Calculated properties

Task: estimate the BEEF-vdW on rescaled rev-vdW-DF2 geometries result for O_Si in Ti5Si3(0001) (top surface layer, Si/Ti-terminated) (remark: the same calculation in rev-vdW-DF2 missed its lab check on pure metals; metastable, as the impurity lies lower away from the site).
Answer: substitution energy (O taken from gaseous H2O minus H2, Si returned to solid Si) -1.14 eV and segregation energy (from the like site 5.1 Å deep, negative if this site is favored) -2.61 eV